gas-phase electron-impact dissociative ionization e + Ru(CO)(PF₃) → Ru(CO)⁺ + PF₃ + 2e / CCSD(T)//ωB97X-D3(BJ) (remark: not checked against measurements; a large triples correction; a ground state's spin is unsure) / thermodynamic threshold energy at 0 K 9.42 eV
gas-phase dissociative ionization e⁻ + c-Si6H12 → H11Si6 (SMILES [SiH]1[SiH2][SiH2][SiH2][SiH2][SiH2]1) + H⁺ + 2 e⁻, parent molecule: cyclohexasilane / B2GP-PLYP-D3(BJ)//ωB97X-D3(BJ) (remark: not checked against measurements) / thermodynamic threshold energy at 0 K 17.09 eV
gas-phase dissociative electron attachment e⁻ + SiMe2(OMe) → SiMe(OMe)⁻ + CH3 / ωB97M-V//ωB97X-D3(BJ) (remark: not checked against measurements) / thermodynamic threshold energy at 0 K 2.08 eV
the gas-phase dissociative electron attachment e⁻ + CHFClBr → CHFCl⁻ + Br / PBE0-D3(BJ)//ωB97X-D3(BJ) (remark: not checked against measurements) / thermodynamic threshold energy at 0 K 1.77 eV
gas-phase dissociative electron attachment e⁻ + SiH3(hfac) → SiH3 + hfac⁻, hfac: hexafluoroacetylacetonato / B2GP-PLYP-D3(BJ)//ωB97X-D3(BJ) (remark: not checked against measurements) / thermodynamic threshold energy at 0 K 0.11 eV
the gas-phase dissociative electron attachment e⁻ + AlMe(OiPr) → Al(OiPr) + CH3⁻ / r²SCAN-D4//ωB97X-D3(BJ) (remark: not checked against measurements) / thermodynamic threshold energy at 0 K 1.61 eV
the gas-phase ion-pair formation e⁻ + NiCl2(OH2) → NiCl2⁻ + H2O⁺ + e⁻ / B2GP-PLYP-D3(BJ)//ωB97X-D3(BJ) (remark: not checked against measurements) / thermodynamic threshold energy at 0 K 9.84 eV
the gas-phase dissociative ionization e⁻ + GaCl3(PMe3) → GaCl2(PMe3) + Cl⁺ + 2 e⁻ / r²SCAN-D4//ωB97X-D3(BJ) (remark: not checked against measurements) / thermodynamic threshold energy at 0 K 17.45 eV
the gas-phase dissociative electron attachment e⁻ + SiMe3(NEtMe) → SiMe2(NEtMe) + CH3⁻ / B2GP-PLYP-D3(BJ)//ωB97X-D3(BJ) (remark: not checked against measurements) / thermodynamic threshold energy at 0 K 3.81 eV
reaction SnHCl(g) + e⁻ → SnCl⁻(g) + H(g) / r²SCAN-D4//ωB97X-D3(BJ) (remark: not checked against measurements) / thermodynamic threshold energy at 0 K 1.01 eV
gas-phase electron-impact dissociative ionization e + InF₃(CO) → InF₃⁺ + CO + 2e / CCSD(T)//ωB97X-D3(BJ) (remark: not checked against measurements) / thermodynamic threshold energy at 0 K 13.73 eV
electron-impact cracking of RuCl₂(CO)₄ gas to RuCl(CO)₄⁺ + Cl + 2e⁻ / B2GP-PLYP-D3(BJ)//ωB97X-D3(BJ) (remark: not checked against measurements) / thermodynamic threshold energy at 0 K 10.73 eV
dissociative (e,2e) ionization of gas-phase HNiPr₂ to CH₃⁺ and neutral CH₃CHNHCH(CH₃)₂, parent molecule: diisopropylamine / r²SCAN-D4//ωB97X-D3(BJ) / thermodynamic threshold energy at 0 K 13.17 eV
the gas-phase dissociative electron attachment e⁻ + WO(OH) → WO + OH⁻ / ωB97M-V//ωB97X-D3(BJ) (remark: not checked against measurements; a ground state's spin is unsure) / thermodynamic threshold energy at 0 K 3.07 eV
gas-phase electron-impact dissociative ionization CHFCl₂ + e⁻ → Cl⁺ + CHFCl + 2e⁻ / r²SCAN-D4//ωB97X-D3(BJ) / thermodynamic threshold energy at 0 K 16.31 eV
gas-phase ion-pair formation e⁻ + AlH3(NMe3) → AlH3⁻ + NMe3⁺ + e⁻ / B2GP-PLYP-D3(BJ)//ωB97X-D3(BJ) (remark: not checked against measurements) / thermodynamic threshold energy at 0 K 8.81 eV
gas-phase dissociative ionization e⁻ + CH2tBu → CH3C(CH)(CH3)2⁺ (rearranged) + H + 2 e⁻, parent molecule: neopentyl radical / PBE0-D3(BJ)//ωB97X-D3(BJ) (remark: not checked against measurements) / thermodynamic threshold energy at 0 K 9.58 eV
Rh(NH₂)(OAc) + rearranged OAc⁺ + 2e⁻ channel in the electron ionization of gas-phase Rh(NH₂)(OAc)₂ / r²SCAN-D4//ωB97X-D3(BJ) (remark: not checked against measurements) / thermodynamic threshold energy at 0 K 11.27 eV
gas-phase electron-impact dissociative ionization CF₃COF + e⁻ → F⁺ + CF₂CFO + 2e⁻, parent molecule: trifluoroacetyl fluoride / ωB97M-V//ωB97X-D3(BJ) / thermodynamic threshold energy at 0 K 22.35 eV
gas-phase ion-pair formation e⁻ + AlBr3(PMe3) → AlBr2(PMe3)⁺ + Br⁻ + e⁻ / ωB97M-V//ωB97X-D3(BJ) (remark: not checked against measurements) / thermodynamic threshold energy at 0 K 6.87 eV
gas-phase dissociative ionization e⁻ + SnMe → Sn⁺ + CH3 + 2 e⁻ / B2GP-PLYP-D3(BJ)//ωB97X-D3(BJ) (remark: not checked against measurements) / thermodynamic threshold energy at 0 K 9.27 eV
gas-phase dissociative electron attachment e⁻ + SiF(NMe2)2 → SiF(NMe2) + NMe2⁻ / B2GP-PLYP-D3(BJ)//ωB97X-D3(BJ) (remark: not checked against measurements) / thermodynamic threshold energy at 0 K 1.45 eV
the gas-phase dissociative ionization e⁻ + SnCl4(thf) → SnCl3(thf)⁺ + Cl + 2 e⁻, thf: tetrahydrofuran / ωB97M-V//ωB97X-D3(BJ) (remark: not checked against measurements) / thermodynamic threshold energy at 0 K 10.20 eV
gas-phase dissociative electron attachment e⁻ + SMe → H2CS⁻ + H, parent molecule: methanethiyl radical / r²SCAN-D4//ωB97X-D3(BJ) (remark: not checked against measurements) / thermodynamic threshold energy at 0 K 1.62 eV